DFT results

Crystal  Space group  Functional  Result  measured
MgAu  I4$_1$/amd  a learned potential, quasi-harmonic to first order, on a structure that the potential relaxed and DFT didn't  mean linear thermal expansion at 300 K by a learned potential 19.8 10⁻⁶/K; mean Grüneisen parameter at 300 K by a learned potential 2.49; thermal pressure coefficient at 300 K by a learned potential 5.67 MPa/K; thermal expansion along a at 300 K by a learned potential 12.6 10⁻⁶/K; thermal expansion along b at 300 K by a learned potential 12.6 10⁻⁶/K; thermal expansion along c at 300 K by a learned potential 34.0 10⁻⁶/K  -
MoTcP$_2$  P-6m2  a learned potential, quasi-harmonic to first order, on a structure that the potential relaxed and DFT didn't  mean linear thermal expansion at 300 K by a learned potential 5.5 10⁻⁶/K; mean linear thermal expansion from 300 to 1000 K by a learned potential 6.2 10⁻⁶/K; mean Grüneisen parameter at 300 K by a learned potential 1.50; thermal pressure coefficient at 300 K by a learned potential 3.75 MPa/K; thermal expansion along a at 300 K by a learned potential 5.5 10⁻⁶/K; thermal expansion along b at 300 K by a learned potential 5.5 10⁻⁶/K  -
YAlO$_3$  Pnma  a learned potential, quasi-harmonic to first order, on a structure that the potential relaxed and DFT didn't  mean linear thermal expansion at 300 K by a learned potential 6.5 10⁻⁶/K; mean linear thermal expansion from 300 to 1000 K by a learned potential 8.3 10⁻⁶/K; mean Grüneisen parameter at 300 K by a learned potential 1.39; thermal pressure coefficient at 300 K by a learned potential 4.07 MPa/K; thermal expansion along a at 300 K by a learned potential 2.7 10⁻⁶/K; thermal expansion along b at 300 K by a learned potential 8.0 10⁻⁶/K  linear thermal expansion coefficient 9 10⁻⁶/K (perovskite, single crystal), linear thermal expansion coefficient 8.2 10⁻⁶/K
MgReN$_3$  Cc  a learned potential, quasi-harmonic to first order, on a structure that the potential relaxed and DFT didn't  mean linear thermal expansion at 300 K by a learned potential 0.7 10⁻⁶/K; mean linear thermal expansion from 300 to 1000 K by a learned potential 2.3 10⁻⁶/K; mean Grüneisen parameter at 300 K by a learned potential 0.080; thermal pressure coefficient at 300 K by a learned potential 0.14 MPa/K  -